First-principles data

Calculations on the band of the symmetric Si-C stretch of CH3 bonded to Si (one mode per cell) at the reacting site after the step SiMe3(NMe2) → SiMe3* + NMe2* on bare InP(110) (1.5 nm² cell) with rev-vdW-DF2 (remark: not checked against measurements; the product may have lower forms) yield an out-of-plane IR intensity per cell of 4.0 km/mol.
With r2SCAN meta-GGA, we obtain for a free-standing 3.95 nm thick (111) film of Rh in Fm-3m (18 atomic layers, 300 K, current along [1-21]) (remark: not checked against measurements; magnetic here, unlike the bulk, perhaps spuriously; functionals differ widely on its moments) a width-normalised Sharvin conductance GSh/W of 91.1 G₀/nm, a G_ballistic/A of 1.79 ×10¹⁵ S/m², a bulk-normalized ballistic conductance per area of 0.774, a conductivity normalised by its bulk value at the same constant τ of 0.665 and a G↑/(G↑ + G↓) in the ballistic limit (↑ = majority spin) of 50 %.
Calculations on B on Si's site next to P on Si's site in alpha-quartz SiO2 in P3221 (net spin 1 μB at charge -1 and 0 μB at charge -2, in a metastable form at charge -1) with HSE06 hybrid DFT (remark: one charge is never the lowest (negative U); the pair isn't bound at some charges; one vibration describes it poorly; such values missed their lab check) yield a Huang–Rhys factor in charge state -1, starting from the geometry of charge state -2 of 66, an effective mode energy in charge state -1, one-dimensional -1/-2 configuration coordinate of 41 meV, a Huang–Rhys factor in charge state -2, starting from the geometry of charge state -1 of 50, an effective mode energy in charge state -2, one-dimensional -1/-2 configuration coordinate of 53 meV and a luminescence band width at 0 K for capture of a hole by the defect with charge -2 of 0.51 eV.
Calculations on Sn substituting for Al at the Σ5 (310)[001] symmetric tilt grain boundary in CsCl-type IrAl (substituting for Al 2.0 Å from the boundary plane, one solute atom per 0.85 nm²) with r2SCAN meta-GGA (remark: not checked against measurements) yield an impurity segregation energy with respect to a substitutional lattice site in bulk IrAl (negative if bound) of -1.52 eV.